| crystal | space group | theory | result |
|---|---|---|---|
| Dy4FeGa12 | Im-3m, #229 | r²SCAN | K0 84 GPa |
| Br4CsCuRb | P21, #4 | r2SCAN+U+rVV10 | maximum sphere-projected spin moment 0.50 μ_B; total energy of the lowest non-AM ordering minus that of the lowest AM ordering -0.8 meV per magnetic atom |
| KNa2InCl6 | R3 | HSE06 | calculated smallest direct band-gap energy Eg,dir 5.31 eV; calculated fundamental gap including spin–orbit effects 5.23 eV |
| BaZnSn4 | Cmcm | r²SCAN | Ba 5d contribution to N(EF) in states per eV per Ba atom 0.32; Zn 3d contribution to N(EF) in states per eV per Zn atom 0.012; Sn 5s contribution to N(EF) in states per eV per Sn atom 0.052; Sn 5p contribution to N(EF) in states per eV per Sn atom 0.40 |
| Tl2CuAsO4 | P21/c | r²SCAN | hole mass parallel to the c-axis 3.1 mₑ; mh* (∥ b) 12 mₑ |
| BiKLaNaO5 | P4/nmm, #129 | r²SCAN | mh* (ab plane) 1.7 mₑ |
| Li3OsBr8 | C222 | r2SCAN+rVV10 | maximum sphere-projected spin moment 1.59 μ_B |
| Au3Cu2Zn4 | Immm, #71 | r²SCAN | absolute value of the nuclear quadrupole coupling constant of zinc 12.1 MHz; highest Zn NQR frequency 3.21 MHz |